- Ge5Si (P3m1, #156), at 1.5 GPa: PBEsol mean atomic volume 22.0 Å³/atom